Computed values

Within r2SCAN+rVV10//rev-vdW-DF2, CCHCHCHC(a) → CCHCHCC(a) + H(a) on the Rh(211) facet (remark: the same calculation in rev-vdW-DF2 missed its lab check; the slab's lower magnetic state isn't used) is found to have an activation energy from the adsorbed reactant of 0.99 eV.